First-principles data

Formula	Case	Theory	Remark	Result
amorphous In-Zn-O with In:Zn = 1:3	O atom (bonded to 4 Zn; 2.98 Å from the defect) at an O vacancy (charge +2; the missing O was bonded to 1 In and 4 Zn; nearest metals Zn at 2.0 Å, Zn at 2.0 Å, In at 2.3 Å, Zn at 2.8 Å and Zn at 2.9 Å)	LAK on r2SCAN geometries	such values missed their lab check; a learned potential made the glass	quadrupole coupling C_Q of ¹⁷O -2.50 MHz
amorphous Ga-Zn-O with Ga:Zn = 1:2	O atom (bonded to 2 Ga and 1 Zn; 2.74 Å from the defect) at interstitial H (charge -1; as H on metal; nearest metals Zn at 1.6 Å, Zn at 1.8 Å, Zn at 2.8 Å, Zn at 3.2 Å and Ga at 3.3 Å)	HSE06 on r2SCAN geometries	such values missed their lab check; a learned potential made the glass; usually not the lowest form at this charge; includes a lasting rearrangement of the glass	quadrupole coupling C_Q of ¹⁷O 5.13 MHz
amorphous InGaZnO4	O atom (bonded to 1 In, 1 Ga and 1 Zn; 2.67 Å from the defect) at an O vacancy holding two H (charge 0; as two H on metals; the missing O was bonded to 3 In and 1 Ga; nearest metals Ga at 1.7 Å, In at 2.1 Å, In at 2.3 Å, In at 2.6 Å and Zn at 3.4 Å)	LAK on r2SCAN geometries	such values missed their lab check; a learned potential made the glass; the sign means little, as η is near 1	quadrupole coupling C_Q of ¹⁷O 4.96 MHz
amorphous oxide with a metal composition of In:Ga:Zn = 1:2:1	O atom (bonded to 2 Ga and 1 Zn at 1.79 to 2.01 Å), quenched structure 3, no defects	r2SCAN with semicore states	such values missed their lab check; a learned potential made the glass	quadrupole coupling C_Q of ¹⁷O 4.98 MHz
amorphous oxide with a metal composition of In:Ga:Zn = 4:1:1	O atom (bonded to 4 In; 2.95 Å from the defect) at an O vacancy holding one H (charge -1; as H on metal; the missing O was bonded to 3 In and 1 Zn; nearest metals Zn at 1.6 Å, In at 2.1 Å, In at 2.2 Å, In at 3.6 Å and In at 3.7 Å)	r2SCAN meta-GGA	such values missed their lab check; a learned potential made the glass; it may ionize in a larger cell; metals trap two of the electrons, and in HSE06 such forms are almost never as stable as charge +1; includes a lasting rearrangement of the glass	quadrupole coupling C_Q of ¹⁷O -1.68 MHz; field-gradient asymmetry η 0.83
amorphous oxide with a metal composition of In:Ga:Zn = 3:1:1	O atom (bonded to 4 In; 2.81 Å from the defect) at interstitial H (charge -1; as H on metal; nearest metals In at 1.8 Å, In at 2.2 Å, Ga at 2.9 Å, In at 3.0 Å and Zn at 3.7 Å)	LAK on r2SCAN geometries	such values missed their lab check; a learned potential made the glass; usually not the lowest form at this charge; includes a lasting rearrangement of the glass	quadrupole coupling C_Q of ¹⁷O 3.70 MHz
amorphous In-Ga-Zn oxide (In:Ga:Zn = 1:4:1)	O atom (bonded to 1 In and 2 Ga; 3.43 Å from the defect) at an O vacancy holding two H (charge +2; as one H on metal and a hydroxyl; the missing O was bonded to 3 Ga; nearest metals Ga at 1.8 Å, Ga at 2.4 Å, Ga at 2.8 Å, Ga at 2.9 Å and Ga at 3.1 Å)	LAK on r2SCAN geometries	such values missed their lab check; a learned potential made the glass; the sign means little, as η is near 1	quadrupole coupling C_Q of ¹⁷O 4.13 MHz
amorphous In-Zn-O with In:Zn = 5:1	O atom (bonded to 3 In and 1 Zn; 3.75 Å from the defect) at interstitial H (charge +1; as a hydroxyl; nearest metals Zn at 2.2 Å, In at 2.5 Å, In at 2.5 Å, Zn at 2.7 Å and In at 2.8 Å)	r2SCAN meta-GGA	such values missed their lab check; a learned potential made the glass	quadrupole coupling C_Q of ¹⁷O 1.81 MHz; field-gradient asymmetry η 0.81
amorphous oxide with a metal composition of In:Ga:Zn = 5:1:3	O atom (bonded to 3 In and 1 Zn; 3.02 Å from the defect) at an O vacancy (charge +2; the missing O was bonded to 3 In; nearest metals In at 2.1 Å, In at 2.4 Å, In at 2.5 Å, Ga at 3.1 Å and Zn at 3.5 Å)	LAK on r2SCAN geometries	such values missed their lab check; a learned potential made the glass	quadrupole coupling C_Q of ¹⁷O 3.57 MHz
amorphous In-Ga-Zn oxide (In:Ga:Zn = 4:2:3)	O atom (bonded to 1 In and 2 Ga at 1.82 to 2.39 Å), defect-free, quenched sample 4	HSE06 on r2SCAN geometries	such values missed their lab check; a learned potential made the glass	quadrupole coupling C_Q of ¹⁷O -4.82 MHz
amorphous oxide with a metal composition of In:Ga:Zn = 2:1:3	O atom (bonded to 2 In, 1 Ga and 1 Zn; 3.73 Å from the defect) at interstitial H (charge -1; as a hydroxyl; nearest metals Zn at 2.5 Å, Zn at 2.6 Å, In at 2.7 Å, In at 2.9 Å and Zn at 2.9 Å)	HSE06 on r2SCAN geometries	such values missed their lab check; a learned potential made the glass; it may ionize in a larger cell; metals trap two of the electrons, and in HSE06 such forms are almost never as stable as charge +1	quadrupole coupling C_Q of ¹⁷O -3.16 MHz
non-crystalline Ga2O3	O atom (bonded to 3 Ga; 2.47 Å from the defect) at an O vacancy holding one H (charge +1; as H on metal; the missing O was bonded to 3 Ga; nearest metals Ga at 1.7 Å, Ga at 1.8 Å, Ga at 2.4 Å, Ga at 3.0 Å and Ga at 3.1 Å)	HSE06 on r2SCAN geometries	such values missed their lab check; a learned potential made the glass; includes a lasting rearrangement of the glass	quadrupole coupling C_Q of ¹⁷O 5.74 MHz